## tetragonal Y2MgAl intermetallic in P4/mmm, no. 123
GGA-PBEsol results
remark: without LO-TO splitting
ω_max(Γ): 238 1/cm

## cubic ZrTiZn4 intermetallic in F-43m, no. 216
HSE06 results
remark: without LO-TO splitting
ω_max(Γ): 289 1/cm